{"formula": "180° domain wall on (010) in ferroelectric orthorhombic Pca2_1 HfO2 with Nb substituted for Hf at the wall", "case": "unflipped tetragonal distortion, zero polar-layer shift across the wall, q = +1, defect at x = 0, y = 0, z = 0 of the nonpolar parent cell, areal density 1/(53 Å²) on the wall, wall migration with oxygen remaining in the same tetrahedral hole", "xc": "LDA on r²SCAN+rVV10 geometries", "remark": "not checked against measurements; uncorrected for its images' field, which can attract the wall", "ΔE‡ of the domain-wall step through the defect, easier direction [eV]": 0.325, "energy barrier for the domain wall to step through the defect in the harder direction [eV]": 0.339, "maximum cumulative energy rise as the domain wall passes the defect, easier direction [eV]": 0.384, "largest overall uphill energy for the domain wall to get past the defect, harder of the two directions [eV]": 0.386}
{"formula": "reaction Al(acac)(CH3)2* → Al(acac)(CH3)* + CH3* on Al/Rh-terminated RhAl(110)", "case": "acac: acetylacetonate", "xc": "harmonic transition-state theory on RPBE//rev-vdW-DF2", "remark": "the saddle has no imaginary mode on a rigid slab; an earlier saddle may be higher", "log10 of the reverse rate coefficient in s⁻¹ per surface site at 300 °C, for unit coverages of the reacting species": 6.4, "log10 of the fraction of gas-phase collisions with the surface that lead to reaction at 300 °C": -18.1}